Sn on Ga's site near the interface of amorphous SiO2 on amorphous InGaZnO4 (model 2), 6.3 Å into the amorphous InGaZnO4 from interface 1 by r²SCAN (remark: one site in one model; shallow levels aren't counted) → lowest-formation-energy charge state across the whole amorphous InGaZnO4 band gap 1 e